Simulation summary

Formula	Symmetry	Case	Functional	Result
Mn2Ga5	P4/mbm	-	DFT (r2SCAN)	mass density 7.32 g/cm³; decomposition energy (negative if stable) 18 meV per atom; cohesive energy 3.10 eV/atom; DOS(E$_{F}$) 0.35 per eV per atom
Ir$_{9}$HgSn$_{8}$Bi$_{2}$	P$\bar{3}$m1	-	DFT (r2SCAN)	average volume per atom 21.3 A^3/atom
RbCu(SH)$_{2}$	C2	-	hybrid DFT (HSE06)	theoretical direct band gap 4.14 eV
Ba$_{3}$Ti$_{3}$O$_{6}$(BO$_{3}$)$_{2}$	P$\bar{6}$2m	-	DFT (r2SCAN)	E$_{form}$ -3.21 eV/atom
ScInAl$_{2}$O$_{6}$	P2$_{1}$/m	-	hybrid DFT (HSE06)	theoretical band gap 5.50 eV
YInP2	P3m1	(01-12) surface	r2SCAN+rVV10	surface energy σ 0.97 J m⁻²
PbY$_{8}$Sc$_{7}$O$_{16}$(O$_{2}$)$_{8}$	Pm	-	DFT (r2SCAN)	average volume per atom 12.0 A^3/atom
LaThB$_{4}$C$_{2}$ (11$\bar{2}$6)	R$\bar{3}$m	-	DFT-PBEsol	workfunction 3.11 eV